Computed values

According to HSE06, MnRhPtGa in F-43m has a DOS within ~0.2 eV of E_F of 0.205 states/eV per atom, a degree of spin polarisation around E_F of 65.22 % and a highest spin moment of any atom of 4.254 μ_B.